Computed values

ScInSi2O7 [C2], at 12 GPa
functional: DFT (PBEsol)
lattice constant a: 6.475 Å
lattice constant b: 8.273 Å
lattice constant c: 4.630 Å
density: 4.483 g/cm³
mean distance to the nearest neighbour: 1.702 Å
shortest distance from Sc to its first shell of neighbours: 2.032 Å

ordered Na0.5Li0.5NbO3 [R32, rhombohedral]
functional: DFT (PBEsol)
formation energy: -2.61 eV/atom

ordered Hf0.5Zr0.5N [P-6m2, hexagonal], -1.2% biaxial strain parallel to (0001)
functional: PET-MAD-S 1.6 (machine-learned potential)
volume: 11.5 Å³/atom

Co1 Ni2 Ru1 [P3m1, trigonal]
functional: DFT-LDA
magnetic moment: 0.55 μB/atom

corundum-type In2O3
functional: DFT (PBE)
remark: doubtful: it includes the strain energy of another functional's geometry
formation energy: -1.53 eV/atom
observed: formation enthalpy -1.9193 eV/atom (α, 298 K)

Sc2O2Se [I4/mmm], at 10 GPa
functional: HSE06 hybrid DFT
computed smallest direct gap: 3.256 eV

C1 Mo2 N3 Ti2 [P3m1, trigonal], -1% uniaxial strain parallel to [0001]
functional: DFT (PBE)
computed band gap: 0.00 eV

Fe2 O3 [R-3c, rhombohedral], +3% biaxial strain parallel to (0001)
functional: DFT (PBEsol)
remark: doubtful
energy relative to the unstrained cell: 15.19 meV/atom

GeSi4C5 [I-4m2], +0.8% biaxial strain in the (001) plane
functional: DFT-LDA
computed band gap: 1.32 eV

AlInGa2O6 [P-3m1], +0.5% biaxial strain in the (0001) plane
functional: PBEsol+D3
remark: doubtful
hole mass (harmonic mean over directions): 1.865 m_e

ordered Na0.5Li0.5CuTe [P-3m1, trigonal]
functional: DFT (PBE)
hole mass (harmonic mean over directions): 0.235 m_e

Ga4 Ti5 [P6_3/mcm, hexagonal], under uniaxial strain of +3% in the [0001] direction, other dimensions fixed
functional: DFT (PBEsol)
density of states within about 0.4 eV of the Fermi level: 1.080 states/eV per atom
energy relative to the unstrained cell: 7.919 meV/atom
uniaxial stress, positive in tension: 5.989 GPa

TiPtS4 [P2/m]
functional: rev-vdW-DF2
formation energy: -0.90 eV/atom

ordered Hf0.25Zr0.25Ti0.5O2 [Cmm2, orthorhombic]
functional: DFT (PBE)
remark: without LO-TO splitting
highest zone-center phonon: 769 cm-1

Fe1 Mn1 Pd1 Pt1 [Pmmm, orthorhombic], at the lattice parameters of MnFePtNi
functional: DFT (PBEsol)
mean distance to the nearest neighbour: 2.563 Å
mean distance from the Pd site to its 12 nearest neighbours: 2.575 Å

CdPt2 [Fd-3m]
functional: DFT (PBE)
bulk modulus: 160 GPa

Ga2 In3 N6 Sc1 [Cm, monoclinic]
functional: PET-MAD-S 1.6 (machine-learned potential)
remark: without LO-TO splitting
highest zone-center phonon: 658 cm-1

Ga4N3As [Cm]
functional: GFN1-xTB (tight binding)
volume: 15.4 Å³/atom

ThNi2Ge2 [I4/mmm], +1.5% biaxial strain in the (001) plane
functional: AM05
density of states within about 0.2 eV of the Fermi level: 0.527 states/eV per atom
energy relative to the unstrained cell: 5.286 meV/atom
mean in-plane stress, positive in tension: 3.374 GPa

ordered PbHf0.5Ti0.5O3 [Pmm2, orthorhombic]
functional: DFT (PBEsol)
density: 9.189 g/cm³
mean distance to the nearest neighbour: 2.041 Å
lattice constant a: 4.015 Å
lattice constant b: 7.935 Å
lattice constant c: 4.179 Å
mean distance from the Hf site to its 6 nearest neighbours: 2.066 Å

N8 Si3 Zr3 [P-6, hexagonal]
functional: HSE06@PBE
computed band gap: 3.32 eV

Mo1 Nb1 S3 Se1 [P-6m2, hexagonal]
functional: PBE+D3(BJ)
density: 5.429 g/cm³
mean distance to the nearest neighbour: 2.453 Å
lattice constant a: 3.251 Å
lattice constant c: 24.33 Å
mean distance from the Nb site to its 6 nearest neighbours: 2.508 Å

BiRuO3 [R3c], +1% biaxial strain in the (11-20) plane
functional: DFT (PBEsol)
volume: 11.9 Å³/atom

Ge1 Se3 Sn2 [P-3m1, trigonal], under +3% shear between [11-20] and [0001]
functional: RPBE
energy relative to the unstrained cell: 3.307 meV/atom
shear stress: 1.263 GPa

WMoO6 [Fm-3m]
functional: PET-OMAD-S (machine-learned potential)
bulk modulus: 224 GPa

Mo3 Nb1 S3 Se2 Te3 [Pm, monoclinic], +1.5% uniaxial strain parallel to [100]
functional: PBE+D3(BJ)
energy relative to the unstrained cell: 1.639 meV/atom
uniaxial stress, positive in tension: 1.968 GPa

Fe1 Li2 P2 Te6 [P312, trigonal]
functional: DFT (PBEsol)
volume: 25.1 Å³/atom

Al1 C1 Mo1 Ti1 [P-3m1, trigonal], at 4 GPa
functional: DFT (PBE)
density of states within about 0.2 eV of the Fermi level: 0.304 states/eV per atom

Hf1 S1 Se1 [P-3m1, trigonal], +3% biaxial strain parallel to (0001), zero out-of-plane strain
functional: PBE+D3(BJ)
hole mass (harmonic mean over directions): 0.280 m_e
energy relative to the unstrained cell: 18.99 meV/atom
mean in-plane stress, positive in tension: 4.155 GPa

Cl6 Cs2 Sn1 Sr1 [P4/mmm, tetragonal]
functional: DFT (PBE)
hole mass (harmonic mean over directions): 0.230 m_e

Nb3 W2 [Fmmm, orthorhombic]
functional: r2SCAN meta-GGA
formation energy: -0.02 eV/atom

ordered Cd0.5Hg0.5S0.875Se0.125 [Pm, monoclinic], +0.5% biaxial strain parallel to (001)
functional: RPBE
volume: 27.5 Å³/atom